monoclinic Al4 Si2 Sr3 in C2/m, No. 12 by r²SCAN => principal EFG component Vzz at the Si site -0.39 ×10²¹ V/m², EFG asymmetry (Si) 0.00
orthorhombic Hf2 Pt3 Sc1 in Pmmn, No. 59 by r²SCAN => Sc 3d orbital occupancy per atom 1.7, centroid of the occupied Sc 3d PDOS (EF = 0) -2.77 eV, Hf 5d orbital occupancy per atom 2.9, centroid of the occupied Hf 5d PDOS (EF = 0) -3.35 eV, Pt 5d orbital occupancy per atom 8.9, centroid of the occupied Pt 5d PDOS (EF = 0) -4.06 eV
rhombohedral Ag1 Ga1 Zn2 in R3m, No. 160 by r²SCAN => principal EFG component Vzz at the Ag site 1.36 ×10²¹ V/m², EFG asymmetry (Ag) 0.00, principal EFG component Vzz at the Ga site -4.66 ×10²¹ V/m², EFG asymmetry (Ga) 0.00, size of the Ga NMR quadrupolar coupling CQ 19.3 MHz, maximum gallium nuclear quadrupole resonance (NQR) frequency 9.64 MHz
rhombohedral La3 Pt8 Rh1 in R3̄m, No. 166 by r²SCAN => reflectance at 450 nm 56 %, reflectance at 550 nm 59 %, reflectance at 633 nm 62 %, reflectance at 650 nm 62 %
orthorhombic F4 H2 Hg1 in Fddd, No. 70 by r²SCAN => H–F nearest-neighbor distance 1.14 Å, Hg–F nearest-neighbor distance 2.38 Å
orthorhombic Al5 Mg2 Pd3 in Cmc2₁, No. 36 by r²SCAN => average partial charge on magnesium by Bader partitioning 1.59 e, average partial charge on palladium by Bader partitioning -3.05 e, average partial charge on aluminum by Bader partitioning 1.19 e
Co2Pt2O7 in Fd-3m by r2SCAN+U => absolute value of the spin moment μS at the Co site (SOC included) 2.44 Bohr magnetons, total spin magnetic moment with spin-orbit coupling 4.06 μB per formula unit
triclinic C₁₁H₁₅NO in P1̄, No. 2 by r2SCAN+rVV10 => size of the N NMR quadrupolar coupling CQ 3.57 MHz, maximum nitrogen nuclear quadrupole resonance (NQR) frequency 3.02 MHz